DFT results

* amorphous Si–Ti–Ge–O (14 at.% Si, 10.7 at.% Ti, 8.7 at.% Ge and 66.7 at.% O): r²SCAN+rVV10 (remark: a learned potential made the glass) electronic dielectric constant 2.98, static dielectric constant 7.28
* amorphous SiC0.544N0.211 (density 2.736 g/cm³): r²SCAN+rVV10 (remark: a learned potential made the glass) electronic dielectric constant 10.3, static dielectric constant 14.7
* amorphous Ta52Si28Hf20 oxide: r²SCAN+rVV10 (remark: a learned potential made the glass) electronic dielectric constant 3.60, static dielectric constant 13.0
* amorphous Si–P–Al–O (23.6 at.% Si, 5 at.% P, 4.7 at.% Al and 66.7 at.% O): r²SCAN+rVV10 (remark: a learned potential made the glass; the cells have voids) electronic dielectric constant 2.21, static dielectric constant 4.16
* amorphous BN:H (63 at.% B, 7 at.% N and 30 at.% H, density 1.746 g/cm³): r²SCAN+rVV10 (remark: a learned potential made the glass) electronic dielectric constant 5.98, static dielectric constant 7.57
* amorphous Hf75Al25 oxide: r²SCAN+rVV10 (remark: a learned potential made the glass) electronic dielectric constant 4.02, static dielectric constant 15.8
* amorphous Al–B–O (24.4 at.% Al, 15.6 at.% B and 60 at.% O): r²SCAN+rVV10 (remark: a learned potential made the glass) electronic dielectric constant 2.53, static dielectric constant 6.67
* amorphous Si66Al17B17 oxynitride with 54% N: r²SCAN+rVV10 (remark: a learned potential made the glass) electronic dielectric constant 3.23, static dielectric constant 6.80